First-principles data

When tetragonal Sr2CrO2Cl2 (space group #139) is calculated with HSE (remark: not the ground state), the calculated band gap Eg is 3.48 eV. When Ga3B2P5 (space group Imm2) (on the lattice of Ga3B2As5) is calculated with revPBE0, the calculated band gap Eg is 2.42 eV. We ran GGA-PBEsol on tetragonal Fr2RbH3 (space group #139) and found that its E_form is -0.13 eV per atom. We ran GGA-PBEsol on hexagonal Hf3Ru3BP2 (space group #189) and found that its atomic volume is 14.0 Å³ per atom.